Formula, System, Method, Remark, Result
pseudomorphic Al0.25Ga0.75N on GaN(0001), Ga atom (bonded to 4 N at 1.95 to 1.96 Å; 3.4 Å from the defect's centre; 4.2 Å into the Al0.25Ga0.75N from the interface at the Ga face (0001) of GaN) at interstitial H (charge +1; 5.4 Å into the Al0.25Ga0.75N from the interface at the Ga face (0001) of GaN) in a stack, HSE06 ΔSCF, atoms' shifts narrowly missed their lab check; one small model of the interface; the alloy is an ordered stand-in, Ga 2p chemical shift relative to the same atom in the absence of the defect 0.36 eV
AlBr3 adsorbed on Al-terminated γ-TiAl(110), -, rev-vdW-DF2, this method missed its lab check on binding energies, "adsorption Gibbs free energy ΔG_ads(T, p) at T = 200 °C and p = 10 Pa, harmonic approximation -0.82 eV; adsorption Gibbs free energy ΔG_ads(T, p) at T = 300 °C and p = 10 Pa, harmonic approximation -0.56 eV; adsorption Gibbs free energy ΔG_ads(T, p) at T = 400 °C and p = 10 Pa, harmonic approximation -0.31 eV"
bare (100) facet of NiO, "etch step *OH + *OH → *O + H2O(g) (H2O forming from OH and a neighbouring OH; once the site has reacted with 2 HCl), 1.38 nm² surface cell", ωB97M-V//r²SCAN+rVV10, not checked against measurements; no Hubbard U, energy change on desorption of the gaseous product -0.11 eV
Ru(10-10) (clean surface), "reaction SiMe3(NMe2) → SiMe3* + NMe2* (SiMe3(NMe2) = (dimethylamino)trimethylsilane), cell footprint 0.92 nm², gas pressure set to 10 Pa", transition-state theory on r²SCAN+rVV10, "this method missed its lab check on sticking probabilities; r2SCAN+rVV10's magnetism here may be an artefact; the product can fall back, so it assumes a further step that takes 1 s; with estimated vibrations", "log10 of the site-normalized net reaction rate in s⁻¹ at 150 °C, with competing channels neglected 0.1; log10 of the site-normalized net reaction rate in s⁻¹ at 250 °C, with competing channels neglected 2.3; log10 of the site-normalized net reaction rate in s⁻¹ at 350 °C, with competing channels neglected 1.9; log10 of the site-normalized net reaction rate in s⁻¹ at 450 °C, with competing channels neglected -0.1"
cuprite Cu2O, "H_i, minimum-energy configuration at every charge state", HSEsol, not checked against measurements, "(+/0) charge transition level above the VBM 0.70 eV; pressure derivative of the (+1/0) level position above the valence-band maximum -25 meV/GPa; d(EC − ET)/dp, +1/0 level 48 meV/GPa"
amorphous HfO2 with 6.7 OH per nm², "reaction O-H* + Hf(MeCp)2Me(OMe) → O-Hf(MeCp)2(OMe)* + CH4 (Hf(MeCp)2Me(OMe) = methoxo(methyl)bis(methylcyclopentadienyl)hafnium) at a full inhibitor layer of acetic acid (bound by AcOH + OH* → C2H3O2* + H2O; 6.7 per nm²), less one molecule per cell,, 1.19 nm² cell, gas at 10 Pa", transition-state theory on r²SCAN+rVV10, "not checked against measurements; a lower path may exist; a spectator ligand has slipped on or left its metal; a surface atom is drawn up, over an unknown barrier; an unconfirmed saddle; one patch of a glass that a learned potential made; with estimated vibrations", "log10 of the site-normalized net reaction rate in s⁻¹ at 150 °C, with competing channels neglected -16.4; log10 of the site-normalized net reaction rate in s⁻¹ at 250 °C, with competing channels neglected -14.2; log10 of the site-normalized net reaction rate in s⁻¹ at 350 °C, with competing channels neglected -12.7"
single Ir_Al defect in the first atomic layer of Al3Sc(111) (Al/Sc termination), -, rev-vdW-DF2, -, vertical position of Ir above the clean surface's outermost atoms -0.48 Å; Ir off-centering distance 0.49 Å; shortest d(Ir–Al) 2.64 Å; shortest d(Ir–Sc) 2.66 Å; net Bader charge of Ir -2.63 e; maximum relaxation distance of any host atom 0.17 Å
"O_i defect in amorphous In-Ga-Zn oxide, cation ratio In:Ga:Zn = 3:2:1", "at a site where it rests at charge 0 as a peroxide ion, with O bonded to In at 2.35 Å, In at 2.38 Å, In at 2.44 Å, and O bonded to In at 2.13 Å, In at 2.17 Å, In at 2.43 Å", hybrid DFT (HSE06), "a learned potential made the glass; not checked against measurements, and a related check on crystals missed; the RPA puts such levels lower in energy; one site in one model", (0/2−) charge transition level below the CBM 1.04 eV